Calculations on Ca2NiMoO6 (C2/m) with r²SCAN+U yield a calculated density of 4.79 g/cc and an E<sub>compound</sub> − E<sub>competing</sub> phases of 34 meV/atom.

Calculations on tetragonal La<sub>5</sub>As<sub>4</sub>H (I4/m) with r²SCAN yield a calculated density of 5.80 g/cc, an E<sub>compound</sub> − E<sub>competing</sub> phases of 59 meV/atom, an atomization energy per atom of 4.87 eV per atom and a DOS at the Fermi level of 0.46 per eV per atom.

With r²SCAN+U+rVV10, we obtain for monoclinic CoCu<sub>2</sub>SbO<sub>5</sub> (Cm) a calculated density of 6.14 g/cc, an E<sub>compound</sub> − E<sub>competing</sub> phases of 127 meV/atom and a DOS at the Fermi level of 0.08 per eV per atom.

With r²SCAN, we obtain for orthorhombic Fe<sub>5</sub>Mn<sub>3</sub>B<sub>4</sub> (Cmmm) a calculated density of 7.23 g/cc, an E<sub>compound</sub> − E<sub>competing</sub> phases of 61 meV/atom, an atomization energy per atom of 5.05 eV per atom and a DOS at the Fermi level of 0.54 per eV per atom.

Calculations on BeGaSiP3 (P31) with r²SCAN+rVV10 yield a calculated density of 3.12 g/cc, an E<sub>compound</sub> − E<sub>competing</sub> phases of 18 meV/atom and an atomization energy per atom of 4.19 eV per atom.

With r²SCAN, we obtain for YSi2 (R-3m) a calculated density of 3.98 g/cc, an atomization energy per atom of 5.08 eV per atom and a DOS at the Fermi level of 0.188 per eV per atom. In experiments on YSi2 (phase not stated), the density is 4.35 g/cm³ (pycnometry).

With r²SCAN+U, we obtain for Cu4VO4 (C2/c) a calculated density of 5.95 g/cc and an E<sub>compound</sub> − E<sub>competing</sub> phases of 59 meV/atom.

With r²SCAN+rVV10, we obtain for trigonal RuAg<sub>3</sub>Cl<sub>6</sub> (P-31c) a calculated density of 4.88 g/cc, an E<sub>compound</sub> − E<sub>competing</sub> phases of 31 meV/atom and an atomization energy per atom of 3.11 eV per atom.